Crystal	Space group	Functional	Magnetic moment per atom [Bohr magnetons per atom]
Ba<sub>3</sub>Mn<sub>2</sub>Ni<sub>4</sub>As<sub>6</sub>	Fmmm, orthorhombic	r²SCAN	0.0
ZrNbNi<sub>2</sub>Ga<sub>2</sub>	P-62m, hexagonal	r²SCAN	0.0
Cs<sub>2</sub>OsO<sub>4</sub>Br<sub>2</sub>	R3m, rhombohedral	r²SCAN+rVV10	0.0
Cr7WO12	R-3	r²SCAN+U	0.0
Li<sub>2</sub>CoI<sub>2</sub>Cl<sub>2</sub>	Cmmm, orthorhombic	r²SCAN+rVV10	0.0
ScMg<sub>4</sub>Au<sub>3</sub>	Pbam, orthorhombic	r²SCAN	0.0
CrB<sub>3</sub>O<sub>6</sub>	P6<sub>3</sub>/m, hexagonal	r²SCAN+U	0.0
MnB<sub>4</sub>O<sub>7</sub>	R-3, rhombohedral	r²SCAN+U	0.0